Computed values

La5Sb3 [P63/mcm], Ga substituting for Sb, 1 in 12 by WC => density of states within about 0.4 eV of the Fermi energy 1.062 states/eV per atom
orthorhombic SnHgSr [Cmc21, orthorhombic], lanthanum at the strontium position, 1 in 8 by r²SCAN+SOC => density of states within about 0.4 eV of the Fermi energy 0.360 states/eV per atom
tetragonal UAsSb [P4/nmm, tetragonal] by r²SCAN => density of states within about 0.4 eV of the Fermi energy 0.905 states/eV per atom, largest on-site spin moment 1.994 μB
Ba2Au4ZnGa3 [C222], Al substituting for Ga (4-fold site), 1 in 9 by optPBE-vdW => density of states within about 0.4 eV of the Fermi energy 0.537 states/eV per atom
tetragonal Al6CuTa [P4/mmm, tetragonal], neutral aluminum antisite on the tantalum site, 32-atom cell by DFT-LDA => density of states within about 0.4 eV of the Fermi energy 0.445 states/eV per atom
Ni9InSn2 [P4/mmm] by GGA-PBEsol => density of states within about 0.4 eV of the Fermi energy 1.038 states/eV per atom, spin polarization near the Fermi level -7.73 %, largest on-site spin moment 0.105 μB
La6RhTe2 [P-62m] by GGA-PBEsol => density of states within about 0.4 eV of the Fermi energy 0.974 states/eV per atom
tetragonal Ga6Pu [P4/nbm, tetragonal] by GAM (remark: not the ground state) => density of states within about 0.4 eV of the Fermi energy 1.192 states/eV per atom, spin polarization near the Fermi level 71.73 %, largest on-site spin moment 5.388 μB
trigonal B3N2As [P3m1, trigonal], neutral boron antisite on the arsenic site (site 2 of 2), 48-atom cell by GFN1-xTB (tight binding) => density of states within about 0.4 eV of the Fermi energy 0.046 states/eV per atom
trigonal MoVTa2C2 [P3m1, trigonal], neutral carbon self-interstitial, 24-atom cell by GGA-PBEsol => density of states within about 0.4 eV of the Fermi energy 0.430 states/eV per atom
Ti4Mo [P-1] by HSEsol => density of states within about 0.4 eV of the Fermi energy 0.831 states/eV per atom
hexagonal Cr2Ti3Si3 [P63/mcm, hexagonal] by GGA-PBEsol => density of states within about 0.4 eV of the Fermi energy 0.779 states/eV per atom
tetragonal Pt6VZr [P4/mmm, tetragonal] by r²SCAN+D3(BJ) => density of states within about 0.4 eV of the Fermi energy 0.576 states/eV per atom, spin polarization near the Fermi level 43.43 %, largest on-site spin moment 1.766 μB
trigonal MoNbSi [P31m, trigonal] by HSE => density of states within about 0.4 eV of the Fermi energy 0.296 states/eV per atom
Pt4Ag2Se7S [C2], far pair by GFN1-xTB (tight binding) => density of states within about 0.4 eV of the Fermi energy 0.493 states/eV per atom, pair interaction energy (negative = attractive) 0.024 eV
monoclinic WNb3S8 [Cm, monoclinic], neutral boron interstitial, 36-atom cell by r²SCAN-L => density of states within about 0.4 eV of the Fermi energy 0.389 states/eV per atom